Within r2SCAN+rVV10, VCrTe₂I (Pnma) is found to have a calculated E_g of 0.18 eV. NbKI₆ (R3̄) was studied in r2SCAN+rVV10, where its calculated E_g equals 0.88 eV. Within HSE06, RbBrCl₂ (P6₂22) is found to have a calculated E_g of 3.97 eV. Within HSE06, LaBa₂SbO₆ (Fm3̄m) is found to have a calculated E_g of 5.91 eV. Lu₂CaS₄ (Pnma) was studied in HSE06, where its calculated E_g equals 2.66 eV. Within HSE06, Pr2(CN2)3 (C2/m) (remark: 4f levels left out) is found to have a calculated E_g of 3.65 eV. Within r²SCAN, Au₃Cs₅TeO₃ (P3̄m1) is found to have a calculated E_g of 1.93 eV. Re₂Na₂BAs₂ (I4/mmm) was studied in r²SCAN, where its calculated E_g equals 0.00 eV. Experiment gives CdCu2SiS4 (Pmn21) a band gap of 2.45 eV (orthorhombic). Within HSE06, CdCu₂SiS₄ (Pmn2₁) is found to have a calculated E_g of 2.38 eV. Within HSE06, CdAgRbTe₂ (I4̄m2) is found to have a calculated E_g of 1.67 eV. Zn₂Lu₃P₃S₂ (R3m) was studied in HSE06 with spin-orbit coupling, where its calculated E_g equals 0.82 eV. KSbB₂O₆ (Cc) was studied in HSE06, where its calculated E_g equals 4.98 eV.